RPBE on rescaled r²SCAN geometries predicts that a free-standing (001) nanofilm (thickness 0.59 nm) of TaAs (I41md) (asymmetric slab of 4 atomic layers, ordered H adlayer (8.4 atoms/nm²) on the Ta-terminated top surface, 300 K, transport along the higher-conductivity in-plane <100> direction) (remark: not checked against measurements; functionals differ widely on its moments) has a width-normalized ballistic conductance at ΔE_F = -0.2 eV of 4.22 G₀/nm, a width-normalized ballistic conductance at ΔE_F = -0.1 eV of 4.24 G₀/nm, a width-normalized ballistic conductance at ΔE_F = +0.1 eV of 4.07 G₀/nm and a width-normalized ballistic conductance at ΔE_F = +0.2 eV of 3.26 G₀/nm. RPBE ΔSCF on r²SCAN+rVV10 geometries predicts that a C atom (in C3H9Si; bonded to 3 H and Si; one of 2 alike) of reacted SiMe3(OMe) (split into C3H9Si (on Si and Ti) and CH3O (on Ti)) on clean C54-TiSi2(001) slab (at a coverage of 0.64/nm²) (remark: not checked against measurements; the thin slab distorts; the surface is metastable, as it has a lower form; other products may be lower) has a core-level C 1s binding-energy shift (relative to C bonded to 3 H and Si in gaseous SiMe3(OMe), after adding the adsorbate-free surface's work function) of -1.89 eV. r²SCAN+rVV10 on rescaled r²SCAN geometries gives the V_Ni–S complex in Ni3Si (Pm-3m) (remark: not checked against measurements; the small cell strains the interstitial, raising its energy) a log10 of the vacancy concentration per host atom required to trap 50% of the S at 100 °C of -51.7, a log10 of the vacancy concentration per host atom required to trap 50% of the S at 400 °C of -29.1 and a log10 of the vacancy concentration per host atom required to trap 50% of the S at 800 °C of -18.6. r²SCAN-D4//ωB97X-D3(BJ) gives the gas-phase ligand exchange W(CH3)6 + SiH2Cl2 → W(CH3)5Cl + SiH2ClCH3 (remark: not checked against measurements) a Δ_rH(298 K) of -70.9 kJ mol⁻¹. r2SCAN meta-GGA gives Sn-doped InSb (F-43m, 9.0×10²⁰ cm⁻³, 6.25% of In sites substituted) (periodic impurities in the neutral charge state, lattice vectors from r2SCAN+rVV10 before doping) (remark: not checked against measurements) a change in the Fermi level's height above the CBM on including SOC (rigid bands of the undoped host filled with as many electrons) of -0.127 eV. PW6B95-D3(BJ)//ωB97X-D3(BJ) gives the reactant complex of the gas-phase ligand exchange MoBr4 + SiH2I2 → MoBr3I + SiH2BrI (triplet) (remark: not checked against measurements) a H(298 K) − ΣH(free reactants, 298 K) of -22.0 kJ mol⁻¹. LC-ωPBE-D3(BJ)/SMD//B3LYP-D4 gives the aqueous cleavage of the Si-Si bond of SiH-Si at a corner of a ten-atom cage cut from silicon and capped with H, as on a (111) face (a cluster model of silicon) by water (helped by H3PO4) (plus 3 explicit H2O, etchant conc. 1 M, proceeding associatively) (remark: this method missed its lab check; in ωB97M-V/SMD it lies below a neighboring minimum, so is no barrier from that side) a Gibbs free energy ΔG at 25 °C of the second transition state, in which the Si–Si bond breaks, referenced to infinitely separated reactants of 156.8 kJ mol⁻¹ and a free energy of the third transition state (2 hydrogen transfers) relative to the isolated reactants at 25 °C of 145.8 kJ mol⁻¹. optB86b-vdW on r²SCAN geometries gives osmium diffusing by the vacancy mechanism in NbC (Fm-3m) (Nb-substitutional, in a pair with V_Nb, rich limits at Δμ_i = 0 or zero vacancy formation energy, whichever is reached first, without other compounds) (remark: the same calculation in r2SCAN missed its lab check; diffusion in real samples may be far faster) an activation energy for diffusion including vacancy formation in the niobium-rich limit of 7.65 eV and an activation energy for diffusion including vacancy formation in the carbon-rich limit of 7.52 eV. harmonic transition-state theory on rev-vdW-DF2 gives the reaction CH3CH2I* → CH2CH2I* + H* on Pt(111) (remark: this method missed its lab check on barriers; further bonds break past the saddle) a log10(k_f/s⁻¹) at 200 °C of 11.0, a log10(k_f/s⁻¹) at 300 °C of 11.2, a log10(k_f/s⁻¹) at 400 °C of 11.5, a log10 k_b (s⁻¹ per site, unit coverages) at 300 °C of 10.6 and a reactive sticking coefficient at 300 °C (log10) of 0.0. LAK on r²SCAN geometries gives an O atom (bonded to 4 In; 3.12 Å from the defect) at an O vacancy holding two H (charge +2; as one H on metal and a hydroxyl; the missing O was bonded to 4 In; nearest metals In at 2.0 Å, In at 2.3 Å, In at 2.4 Å, In at 2.9 Å and In at 4.0 Å) in amorphous-phase In2O3 (remark: such values missed their lab check; a learned potential made the glass) a C_Q(¹⁷O) of 3.08 MHz. HISS + transition-state theory with a kT/h prefactor gives a regular Si-O bond near the interface of SiO2 on the polar faces of Al0.25Ga0.75N (1.6 Å into the amorphous SiO2 from interface 1, the metal face, (0001), of Al0.25Ga0.75N against SiO2, total charge 0, reaction: Si-O + H2O → Si-OH + H-O) (remark: one path at one site in one model; may include a change elsewhere in the stack; not checked against measurements) a base-10 logarithm of the reverse rate constant (s⁻¹) including zero-point energy at 125 °C of -27.0 and a base-10 logarithm of the reverse rate constant (s⁻¹) including zero-point energy at 400 °C of -10.4. rev-vdW-DF2//r²SCAN+rVV10 predicts that the reaction AlCl3* + N2H4(g) → AlCl3(N2H4)* at a top Al atom (originally bonded to 3 O) on bare α-Al2O3(0001) (1.37 nm² cell) (remark: not checked against measurements; a state may be metastable) has an energy change on ligand uptake of 0.94 eV.